r2SCAN meta-GGA gives Al2Ni4Ti3 in P-3m1, no. 164 an enthalpy of formation of -0.55 eV atom⁻¹.
r2SCAN meta-GGA gives BiErO3 in R3c, no. 161 an enthalpy of formation of -2.58 eV atom⁻¹.
r2SCAN meta-GGA predicts that V2Ta2C3 in C2/m, no. 12 has an enthalpy of formation of -0.66 eV atom⁻¹.
r2SCAN meta-GGA predicts that Ta15Ca2O32 in R-3, no. 148 has an enthalpy of formation of -2.96 eV atom⁻¹.
r2SCAN meta-GGA gives Sn2TiO6 in P-42_1m, no. 113 an enthalpy of formation of -2.32 eV atom⁻¹.
r2SCANh gives ScRbTe4 in P4/nbm, no. 125 an enthalpy of formation of -0.99 eV atom⁻¹.
r2SCAN+U gives In2Fe2Bi2O9 in Pbam, no. 55 an enthalpy of formation of -1.59 eV atom⁻¹.
r2SCAN+U predicts that Cr2CoCaBa2F14 in C2/c, no. 15 has an enthalpy of formation of -3.53 eV atom⁻¹.
HSE06 hybrid DFT gives 2H delafossite AlAgO2 an enthalpy of formation of -2.03 eV atom⁻¹.
r2SCAN meta-GGA predicts that Ca2Na2TeO6 in C2/m, no. 12 has an enthalpy of formation of -2.20 eV atom⁻¹.
r2SCAN+rVV10 gives In4IrLi3 in I4/mmm, no. 139 an enthalpy of formation of -0.35 eV atom⁻¹.
r2SCAN meta-GGA gives SnAu2ZnS4 in I-42m, no. 121 an enthalpy of formation of -0.30 eV atom⁻¹.
r2SCAN meta-GGA gives Al3Cu2Ca in P6/mmm, no. 191 an enthalpy of formation of -0.36 eV atom⁻¹.
r2SCANh predicts that Sn2Ho2O7 in Fd-3m, no. 227 has an enthalpy of formation of -2.88 eV atom⁻¹.
r2SCAN meta-GGA gives Y2SiSe in I4_1/amd, no. 141 an enthalpy of formation of -1.53 eV atom⁻¹.
r2SCAN meta-GGA gives In3Pd4Sr2 in Cmce, no. 64 an enthalpy of formation of -0.69 eV atom⁻¹.
r2SCANh gives TiGa4O8 in C2/m, no. 12 an enthalpy of formation of -2.40 eV atom⁻¹.
r2SCAN+rVV10 predicts that Al2C4As2N2H16S7 in C2/c, no. 15 has an enthalpy of formation of -0.40 eV atom⁻¹.
GGA-PBEsol gives BiNbTi2 in P4_2/mmc, no. 131 an enthalpy of formation of -0.11 eV atom⁻¹.
HSE06+D3 predicts that SnGe4Te4Se in R3m, no. 160 has an enthalpy of formation of -0.15 eV atom⁻¹.
In experiments on CoTe2 (Pnnm), the formation enthalpy is -19.5 kcal/mol (measured at 603-723 K, corrected to 298 K with estimated heat capacity change, emf cell). r2SCAN+rVV10 gives CoTe2 in P-3m1 an enthalpy of formation of -0.17 eV atom⁻¹.
HSE06 hybrid DFT predicts that Ti2GeO5 in Pmmn, no. 59 has an enthalpy of formation of -2.50 eV atom⁻¹.
Measurements on ZrN (Fm-3m) find a formation enthalpy of -87 kcal/mol, or -1.89 eV/atom (298 K). r2SCAN meta-GGA gives cubic ZrN an enthalpy of formation of -1.94 eV atom⁻¹.
r2SCAN meta-GGA gives In3Se4 in Fd-3m, no. 227 an enthalpy of formation of -0.62 eV atom⁻¹.
r2SCAN+U gives Ti4Fe2MgCaO12 in Immm, no. 71 an enthalpy of formation of -2.93 eV atom⁻¹.
r2SCAN meta-GGA predicts that ScMn2Al5 in I4/mmm has an enthalpy of formation of -0.39 eV atom⁻¹.
r2SCAN+rVV10 gives Bi2O2(BO3) in Cmc21 an enthalpy of formation of -1.64 eV atom⁻¹.
GGA-PBEsol predicts that BiPd in P2_1/c, no. 14 has an enthalpy of formation of -0.33 eV atom⁻¹.
PBE0 predicts that Zr7Sr2O16 in R-3, no. 148 has an enthalpy of formation of -3.56 eV atom⁻¹.
r2SCAN+rVV10 predicts that RuMg2Si2 in C2/m, no. 12 has an enthalpy of formation of -0.36 eV atom⁻¹.
r2SCAN meta-GGA gives Al2V5C3 in R-3m, no. 166 an enthalpy of formation of -0.60 eV atom⁻¹.
HSEsol gives pyrite-type ZnSe2 an enthalpy of formation of -0.47 eV atom⁻¹.